## Ta3Al2SiC5 [P1]
GGA-PBEsol results
mean distance from Al to its 3 nearest neighbours: 2.107 Å

## Zr3Ag [P4/mmm], under -1% of biaxial strain in the (001) plane
GGA-PBEsol results
density of states within about 0.4 eV of the Fermi level: 1.212 states/eV per atom

## (10$\bar{1}$0) PbCdPd$_{4}$La$_{2}$ surface [#164], film 12.1 angstroms in thickness
revPBE results
work function: 3.07 eV

## In$_{2}$SeS [#187], neutral selenium self-interstitial, (0001)-oriented, in-plane biaxial strain of +0.8%, supercell size 32 atoms
PBE+D3(BJ) results
calculated widest gap near the Fermi level: 0.464 eV
calculated gap between filled and empty levels: 0.464 eV

## SnSe, thin (001)-oriented layer, thickness: approx. 12 Å
r2SCAN+rVV10 results
calculated band gap: 0.68 eV

## (0001) Te-I surface, film 14.0 angstroms in thickness
GGA-PBEsol results
remark: doubtful
mean distance to the nearest neighbour: 2.849 Å
shortest distance between two atoms: 2.785 Å

## WZnO$_{4}$ [#15], freestanding sheet, 1-layer-thick film
HSE06@PBE results
electron affinity: 3.52 eV

## PtBaP [#198], sulfur-on-phosphorus substitution, sublattice concentration 1/8
SevenNet-l3i5 (machine-learned potential) results
substitution energy: -0.22 eV